First-principles data

With rev-vdW-DF2, we obtain for the Re_Mo defect in freestanding single-layer 2H-MoS2 at −2% biaxial strain (remark: a lower bound, as the guest's own compounds aren't counted; not checked against measurements) a Mo-rich formation energy for charge state q = 0, with rhenium supplied from its hcp metal of 1.94 eV and a S-rich formation energy for charge state q = 0, with rhenium supplied from its hcp metal of -0.70 eV. With HSE06, we obtain for V_Cl in free-standing monolayer BiOCl (remark: not checked against measurements) a neutral-state formation energy with gaseous Cl2 as the reference phase of 3.28 eV. With HSE06, we obtain for W on Zr's site in free-standing monolayer 1T-ZrSe2 (remark: a lower bound, as the guest's own compounds aren't counted; not checked against measurements) an E_f (q = 0, Zr-rich, μ_W = μ(bcc W)) of 4.44 eV and an E_f (q = 0, Se-rich, μ_W = μ(bcc W)) of -0.27 eV. Calculations on W on Mo's site in free-standing monolayer 2H-MoTe2 with r2SCAN+rVV10 (remark: not checked against measurements) yield a neutral formation energy from bcc W and bcc Mo of 0.66 eV. With HSE06, we obtain for substitutional Al on the N site (Al_N) in freestanding monolayer h-BN (remark: the same atoms are lower as another defect; depends on the cell's size; not checked against measurements) a formation energy when neutral (from fcc Al and N2 gas) of 9.24 eV. Calculations on substitutional Zr on the W site with an adjacent H adatom in freestanding single-layer 2H-WS2 with r2SCAN+rVV10 (remark: the same atoms are lower as another defect; a lower bound, as the guest's own compounds aren't counted; not checked against measurements) yield a W-rich formation energy of the neutral defect, with Zr and H chemical potentials set by hcp Zr and gaseous H2 of -0.34 eV and a S-rich formation energy of the neutral defect, with Zr and H chemical potentials set by hcp Zr and gaseous H2 of -2.89 eV. With rev-vdW-DF2, we obtain for O_Se point defect in suspended monolayer 1T-SnSe2 (remark: a lower bound, as the guest's own compounds aren't counted; not checked against measurements) a formation energy in charge state 0, Sn-rich conditions, with O in equilibrium with O2 gas of -1.85 eV and a formation energy in charge state 0, Se-rich conditions, with O in equilibrium with O2 gas of -1.45 eV. With HSE06, we obtain for monolayer phosphorene (free-standing) containing Sb_P (remark: not checked against measurements) a formation energy when neutral (from solid Sb and black P) of 0.43 eV and a formation energy when neutral (with P from the monolayer itself and the rest from the elements) of 0.43 eV. With rev-vdW-DF2, we obtain for F on Se's site beside a vacancy of Se in the same plane in free-standing monolayer 2H-WSe2 (remark: the same atoms are lower as another defect; not checked against measurements) an uncharged-defect formation energy (μ from F2 gas and solid Se) of 2.10 eV. With rev-vdW-DF2, we obtain for Sn_Mo defect in a free-standing 2H-MoSe2 monolayer (remark: a lower bound, as the guest's own compounds aren't counted; not checked against measurements) an E^f[D^0] at the Mo-rich limit, with α-Sn as the Sn reservoir of 4.35 eV and an E^f[D^0] at the Se-rich limit, with α-Sn as the Sn reservoir of 2.50 eV. With HSE06, we obtain for Cl on Se's site in free-standing monolayer InSe (remark: depends on the cell's size; a lower bound, as the guest's own compounds aren't counted; not checked against measurements) a formation energy in charge state 0, In-rich conditions, with Cl in equilibrium with Cl2 gas of -0.47 eV and a formation energy in charge state 0, Se-rich conditions, with Cl in equilibrium with Cl2 gas of 0.82 eV. With HSE06, we obtain for substrate-free 1L-SnO with one adsorbed Au atom (remark: not checked against measurements) a zero-charge defect formation energy, bulk fcc gold reservoir of 1.60 eV. With rev-vdW-DF2, we obtain for Mo_N(inner) in freestanding 1L MoSi2N4 (remark: not checked against measurements) a formation energy when neutral (from bcc Mo and N2 gas) of 6.90 eV. Calculations on Sn_S point defect in suspended monolayer 1T-SnS2 with r2SCAN+rVV10 (remark: not checked against measurements) yield a formation energy when neutral (from α-Sn and α-S) of 2.12 eV, a formation energy in charge state 0 with the chemical potentials at the Sn-rich limit of 1.43 eV and a formation energy in charge state 0 with the chemical potentials at the S-rich limit of 3.50 eV. With HSE06, we obtain for As on Se's site in free-standing monolayer 1T-PtSe2 (remark: a hybrid suits the metal reservoir poorly; a lower bound, as the guest's own compounds aren't counted; not checked against measurements) a neutral defect formation energy under Pt-rich conditions, with μ_As referenced to solid As of 0.27 eV and a neutral defect formation energy under Se-rich conditions, with μ_As referenced to solid As of 1.05 eV. Calculations on Nb on Hf's site beside a vacancy of S in free-standing monolayer 1T-HfS2 with HSE06 (remark: depends on the cell's size; a lower bound, as the guest's own compounds aren't counted; not checked against measurements) yield an E_f (q = 0, Hf-rich, μ_Nb = μ(bcc Nb)) of 2.74 eV and an E_f (q = 0, S-rich, μ_Nb = μ(bcc Nb)) of 0.08 eV. Calculations on Mg on Ga's site in free-standing monolayer GaSe with HSE06 (remark: not checked against measurements) yield a formation energy when neutral (from hcp Mg and solid Ga) of 0.27 eV. Calculations on OH on S's site in free-standing monolayer 1T-PtS2 with HSE06 (remark: a hybrid suits the metal reservoir poorly; a lower bound, as the guest's own compounds aren't counted; not checked against measurements) yield an E_f (q = 0), Pt-rich, μ_O from O2 gas and μ_H from H2 gas of -1.07 eV and an E_f (q = 0), S-rich, μ_O from O2 gas and μ_H from H2 gas of -0.35 eV.